Computed values

a-In–Ga–Zn–O with cation ratio In:Ga:Zn = 2:3:1, O atom (neighbours Ga at 1.76 Å (which has 3 O), In at 2.06 Å (6 O), Zn at 2.17 Å (5 O); 3.11 Å from the defect) at an O vacancy (charge +2; the missing O was bonded to 2 In and 2 Ga; nearest metals Ga at 2.4 Å, In at 2.5 Å, Ga at 2.6 Å, In at 2.9 Å and In at 3.6 Å) | r2SCAN with half a core hole (remark: such values missed their lab check; a learned potential made the glass) | shift of the onset of the O K-edge absorption (relative to the same atom without the defect): -1.24 eV | shift of the centroid of the O K-edge absorption (relative to the same atom without the defect): -0.22 eV
near-interface V_O for SiO2 on the polar c-plane faces of 4H-SiC, 3.1 Å into the amorphous SiO2 from interface 1, the Si face, (0001), of 4H-SiC against SiO2, total charge 0, reaction: Si-Si + NH3 → Si-NH2 + H-Si | HISS (remark: one path at one site in one model; the bonds that change differ from those named; an end point may not be fully relaxed; not checked against measurements) | energy of the transition state relative to the neutral site alone and NH3 in the gas: 1.98 eV
perovskite SrHfO3 with 2 Gd substituting for Sr and 1 Sr vacancy per 8 formula units, lowest arrangement found, stress-free, space group Pm, pseudocubic axes a ≤ b ≤ c, single domain at 0 K and fixed strain | PBEsol (remark: not checked against measurements) | permittivity between fields of ±1 MV/cm (along a): 27.5 | polarization induced by 1 MV/cm (along a, in the stiffer sense): 2.34 μC/cm² | energy density stored at 1 MV/cm (along a, in the stiffer sense): 1.16 J/cm³ | polarization induced by 1 MV/cm (along a, in the softer sense): 2.36 μC/cm² | energy density stored at 1 MV/cm (along a, in the softer sense): 1.18 J/cm³
MgO (Fm-3m), knocked-on oxygen atom, bonded to 6 Mg, 184-atom cell at 0 K, kicked along [0.63 1 -0.58], 40° from pointing at a bonded neighbour, on a line that passes 0.9 Å from the Mg atom 3.5 Å ahead, one trajectory after a recoil of 81 eV | RPBE on r2SCAN geometries (remark: not checked against measurements) | energy stored in the relaxed damage: 9.88 eV
bare (110) surface of NiAl, ordered monolayer of the amine C10H6F17N (R-NH2 → RNH2*, R = 1H,1H,2H,2H-perfluorodecyl), 2.89 molecules per nm², 1 per cell | optB88-vdW on rev-vdW-DF2 geometries (remark: not checked against measurements; noisy by about 0.05 eV) | work function of the uncoated surface: 4.90 eV
hafnon (HfSiO4), boron–phosphorus complex (BSi–PSi), in its lowest form at each charge | DD-r2SCAN (remark: the supercell may bias an open shell's anisotropy; not checked against measurements) | slope of the formation energy with tensile biaxial strain in the (001) plane (charge +1, Fermi level at the valence band top): 45 meV/% | slope of the formation energy with tensile strain under uniaxial stress along [100] (charge +1, Fermi level at the valence band top, minimum over orientations): -16 meV/% | slope of the formation energy with tensile strain under uniaxial stress along [100] (charge +1, Fermi level at the valence band top, maximum over orientations): 59 meV/%
GaAs, arsenic–magnesium complex (AsGa–MgGa), charge +1, atom: As with 3 Ga at 2.42 to 2.43 Å and 1 Mg at 2.53 Å, 2.5 Å from the defect | PBEsol ΔSCF on r2SCAN geometries (remark: such values missed their lab check; one k-point can split like atoms by about 0.3 eV) | core-level As 3d binding-energy shift (relative to the perfect crystal): -0.27 eV
V on W's site in amorphous W50Si20N30, mean over sites | r²SCAN (remark: not checked against measurements; a learned potential made the glass) | substitution energy (against bulk V and bulk W): -1.21 eV
TiTaN2 (I41/amd), Sb on Ta's site, an ordered alloy | optB86b-vdW on r2SCAN geometries (remark: not checked against measurements) | solution energy (against bulk Sb and bulk Ta): 6.29 eV
aqueous-phase oxidation of AlCl2(H2O)-SbH2 (a model cluster for AlSb) with Br2 at the Al-Sb bond, 3 further explicit waters, etchant at 1 mol/L, one-step oxidation | LC-ωPBE-D3(BJ)/SMD//B3LYP-D4 (remark: this method missed its lab check; rough, as its top isn't a saddle; the metal has fewer neighbors than in many solids, so may react far more easily than its film; the metal may hold too few waters; ωB97M-V's barriers on metals are below measured ones) | Gibbs energy barrier at 25 °C (largest rise from the reactants or any minimum reached first): 7.6 kJ/mol | log10 of the Eyring rate per bond in s⁻¹ (25 °C, 1 mol/L of etchant): 11.5
amorphous gallium-zinc oxide (1:5 Ga:Zn), Ga atom (bonded to 4 O; 3.31 Å from the defect) at interstitial H (charge -1; as H on metal; nearest metals Zn at 1.6 Å, Zn at 1.8 Å, Zn at 3.1 Å, Zn at 3.2 Å and Ga at 3.3 Å) | HSE06 on r2SCAN geometries (remark: such values missed their lab check; a learned potential made the glass; usually not the lowest form at this charge; the sign means little, as η is near 1) | quadrupole coupling C_Q of ⁷¹Ga: 19.5 MHz
polar orthorhombic (Pca21) Hf0.25Zr0.75O2 with Al on 6.25% of the cation sites and compensating vacancies on 1.56% of the O sites, stress-free, one quasi-random Zr23Hf7Al2O63 cell, lowest unconstrained path found for polarization reversal in 32 formula units | PBEsol (remark: not checked against measurements) | switching barrier: 27.7 meV per formula unit
amorphous ZrSiO4, reaction Si-O + NH3 → Si-NH2 + H-O of one molecule with one Si-O bond, at one 1.64 Å bond picked as typical, with the attacked Si bonded to 4 O, and the leaving O to 2 Si at an angle of 120° to the bond | r2SCAN on r2SCAN+rVV10 geometries (remark: the same calculation in r2SCAN+rVV10 missed its lab check on reaction energies; a learned potential made the glass; other bonds change too; the search is unsure in glasses with a metal) | reaction energy (from the free gas and the empty glass, negative if favourable): 1.23 eV
amorphous gallium-zinc oxide (5:1 Ga:Zn), Ga atom (bonded to 5 O; 3.98 Å from the defect) at interstitial H (charge -1; as a hydroxyl; nearest metals Zn at 2.3 Å, Ga at 2.3 Å, Ga at 2.4 Å, Ga at 2.7 Å and Ga at 3.0 Å) | HSE06 on r2SCAN geometries (remark: such values missed their lab check; a learned potential made the glass; metals trap two of the electrons; includes a lasting rearrangement of the glass) | quadrupole coupling C_Q of ⁷¹Ga: 9.5 MHz
product complex of the gas-phase protolysis Rh(MeCp)(chd) + N2H4 → Rh(NH2NH)(chd) + MeCpH, singlet; MeCpH: 1-methylcyclopentadiene, chd: 1,3-cyclohexadiene | ωB97X-D3(BJ) | H-C distance (bond that the reaction forms): 1.10 Å | H-C Mayer bond order (bond that the reaction forms): 0.91
gas-phase oxygen transfer Mo(EtCp)2 + N2O → MoO(EtCp)2 + N2 | ωB97M-V//ωB97X-D3(BJ) | Eckart tunneling factor at the highest transition state (100 °C, singlet path): 1 | Eckart tunneling factor at the highest transition state (200 °C, singlet path): 1 | Eckart tunneling factor at the highest transition state (300 °C, singlet path): 1 | Eckart tunneling factor at the highest transition state (400 °C, singlet path): 1
α-cristobalite SiO2(101) with 4.9 single silanols per nm², band of the symmetric C-H stretch of CH3 bonded to Si (3 modes per cell) at the reacting site before the step O-SiMe3* + AlCl3 → O-AlCl2* + SiMe3Cl (earlier: SiMe3(NMe2) binds at O-H and loses NMe2 as HNMe2), 1.6 nm² cell | rev-vdW-DF2 (remark: such values missed their lab check in r2SCAN+rVV10) | harmonic wavenumber (intensity-weighted mean): 2931 cm-1
a bilayer of ZrSSe (S-Zr-Se from the bottom) on SnSe2 in AbC BcA stacking, sites lettered from the bottom, anions in capitals, strained to a common lattice | r2SCAN+rVV10 (remark: not checked against measurements) | calculated band gap: 0.93 eV
added carbon atom in amorphous Ta50Si20N30, mean over cells, no tunneling | RPBE + harmonic transition-state theory on rescaled r2SCAN geometries and vibrations (remark: not checked against measurements; a cell of the glass isn't fully settled; the settled glass's own saddles weren't calculated, which makes the barrier unsure; a most stable site has a host atom moved to another place, and a lower one may have been missed; for H in metallic glasses such barriers are mostly above the measured ones; a learned potential made the glass; may be off by several orders of magnitude) | log10 of the diffusivity in m²/s (25 °C): -48.3 | log10 of the diffusivity in m²/s (100 °C): -39.9 | log10 of the diffusivity in m²/s (400 °C): -25.0
reaction Ti(N(CH3)2)2Cl2(g) + 4 SiH3N(CH3)2(g) → TiSi2(s) + 6 CH3NCH2(g) + 2 SiH3Cl(g) + 6 H2(g) | RPBE//rev-vdW-DF2 (remark: this method missed its lab check, putting depositions too far uphill) | electronic reaction energy: 7.42 eV | reaction free energy with each gas at 1 bar (200 °C): 0.69 eV | reaction free energy with each gas at 1 bar (300 °C): -0.46 eV | reaction free energy with each gas at 1 bar (400 °C): -1.63 eV
hydroxylated anatase TiO2(001), with 4.7 terminal OH per nm², C atom (bonded to 3 H and C; C-C 1.49 Å) of intact adsorbed acetylacetone (enol), coverage 0.78 per nm² | HSE06 ΔSCF on r2SCAN+rVV10 geometries (remark: not checked against measurements; the real surface's full reconstruction is left out) | core-level C 1s binding-energy shift (relative to C bonded to 3 H and C in gaseous Hacac, 1.50 Å from its heavy neighbour): -0.41 eV
surface reaction SiH3Cl_ad → SiH2Cl_ad + H_ad on Si-terminated WSi2(112) (tetragonal phase) in the presence of 8.0 coadsorbed Cl per nm², 1.24 nm² cell | optB88-vdW//rev-vdW-DF2 (remark: the same calculation in rev-vdW-DF2 missed its lab check on clean surfaces' barriers; the surface itself rearranges; the layer has a lower arrangement that the search missed; the layer rearranges into a higher form than its reference, and a lower one may exist; may include a further rebuilding of the surface) | activation barrier from the adsorbed reactant: 1.42 eV
amorphous InGaZnO4 (cooled at 3 K/ps), O atom (bonded to 2 In and 2 Zn; 3.01 Å from the defect) at interstitial H (charge -1; as a hydroxyl; nearest metals Zn at 2.5 Å, In at 2.6 Å, In at 2.7 Å, In at 2.7 Å and In at 2.7 Å) | HSE06 on r2SCAN geometries (remark: such values missed their lab check; a learned potential made the glass; metals trap two of the electrons, and in HSE06 such forms are almost never as stable as charge +1; includes a lasting rearrangement of the glass) | quadrupole coupling C_Q of ¹⁷O: -1.38 MHz
reaction in water in which H2O2 oxidizes the Si–H bond of Si(SiH3)3–H (a molecular model of silicon), 1 further explicit water, etchant at 1 mol/L, multistep oxidation | LC-ωPBE-D3(BJ)/SMD//B3LYP-D4 (remark: this method missed its lab check) | Gibbs energy of the reactant complex relative to the separated reactants (25 °C): 28.4 kJ/mol | Gibbs energy of the first transition state relative to the separated reactants (Si-O forms, 25 °C): 152.6 kJ/mol | Gibbs energy of the intermediate relative to the separated reactants (adduct, 25 °C): 149.4 kJ/mol | Gibbs energy of the second transition state relative to the separated reactants (H-O forms, Si-H breaks and O-O breaks, 25 °C): 177.8 kJ/mol | Gibbs energy of the product complex relative to the separated reactants (25 °C): -378.8 kJ/mol
the aqueous cleavage of the Si-N bond of Si(NHSiH3)2(OH)-NHSiH3 (a cluster model of silicon nitride) by acetic acid, 3 further explicit waters, etchant at 1 mol/L, associative path | PBE0-D3(BJ)/SMD//B3LYP-D4 (remark: this method missed its lab check) | Gibbs energy of the reactant complex relative to the separated reactants (25 °C): 17.1 kJ/mol | Gibbs energy of the first transition state relative to the separated reactants (Si-O forms, 25 °C): 56.3 kJ/mol | Gibbs energy of the intermediate relative to the separated reactants (adduct, 25 °C): 24.7 kJ/mol | Gibbs energy of the second transition state relative to the separated reactants (Si-N breaks, 25 °C): 41.8 kJ/mol | Gibbs energy of the product complex relative to the separated reactants (25 °C): 4.5 kJ/mol
wurtzite AlN (P63mc), B on Al's site next to Sc on Al's site, charge +1, spin 1/2, about Cs symmetry, nucleus: Sc with 4 N at 2.03 to 2.12 Å, part of the defect, 3.01 Å from the atom with the most spin | r2SCAN on HSE06 geometries | net spin on the atom (in its Voronoi cell): -0.001 electrons
bare zinc-blende ZnS(110), surface Zn atom (bonded to 3 S, and to Br of the adsorbate; 0.1 Å below the adsorbate-free surface's top heavy atom) beside reacted HBr (split into Br (on Zn) and H (on S)), coverage 0.82 per nm² | HSE06 ΔSCF on r2SCAN+rVV10 geometries (remark: its lab check passed, but had no case like this; its calibration, in a metal, may not carry over; other products may be lower) | core-level Zn 2p3/2 binding energy (from the vacuum level of the adsorbate-free surface, calibrated to one measured line): 1026.87 eV
Hf0.5Zr0.5O2, tetragonal, S.G. P42/nmc, cation sites 6.25% Mg and 12.5% Nb, stress-free, one quasi-random Hf13Zr13Nb4Mg2O64 cell | PBEsol (remark: the same calculation in r2SCAN+rVV10 missed its lab check; the tetragonal cell is distorted, and is tetragonal only on average) | mean static permittivity (at fixed strain): 44.7 | lowest principal static permittivity (at fixed strain): 20.5 | middle principal static permittivity (at fixed strain): 49.0 | highest principal static permittivity (at fixed strain): 64.7
a-In–Ga–Zn–O with cation ratio In:Ga:Zn = 1:1:4, O atom (bonded to 1 In, 1 Ga and 1 Zn; 3.26 Å from the defect) at an O vacancy (charge 0; the missing O was bonded to 2 In and 2 Zn; nearest metals In at 1.5 Å, Zn at 1.8 Å, Zn at 2.2 Å, Ga at 3.0 Å and In at 3.1 Å) | HSE06 on r2SCAN geometries (remark: such values missed their lab check; a learned potential made the glass) | quadrupole coupling C_Q of ¹⁷O: 3.99 MHz
short-circuited IrO2(100)/Hf0.5Zr0.5O2(001)/IrO2(100) capacitor with a polar Pca2_1 film and O-terminated electrodes, 8 cation planes thick, ordered alloy, rutile IrO2 strained to fit the film, abrupt single-domain model, polarization counted from cubic fluorite, with 1/2 O removed for each outermost cation at its top interface, at the bottom electrode | LDA on r2SCAN+rVV10 geometries (remark: the same calculation in r2SCAN+rVV10 missed its lab check; an electrode reconstructed; includes any change in the interface's bonding) | change in the electron barrier on polarization switching (pointing away from the electrode minus toward it): 2.03 eV
*HCHO → *HCO + *H on the Al/Ru-terminated RuAl(110) facet | harmonic transition-state theory on r2SCAN+rVV10//rev-vdW-DF2 (remark: the same calculation in rev-vdW-DF2 missed its lab check on barriers; the slab's lower magnetic state isn't used) | log10 of the backward rate constant in s⁻¹ (300 °C, per site at unit coverages): 6.5 | log10 of the reaction probability per collision from the gas (300 °C): 0.0
hydroxylated α-Al2O3(0001) surface with 15.3 bridging OH groups per nm², band of the rock of CH3 bonded to Si (mixed with the antisymmetric Si-C stretch of CH3 bonded to Si; the 3rd highest in wavenumber of 3 such; 2 modes per cell) at the reacting site before the step O-SiMe3* + Al2Me6 → O-Al2Me5* + SiMe4 (earlier: SiMe3(NMe2) binds at O-H and loses NMe2 as HNMe2), 1.4 nm² cell | PBEsol (remark: not checked against measurements) | infrared intensity (per cell, field normal to the surface): 3.8 km/mol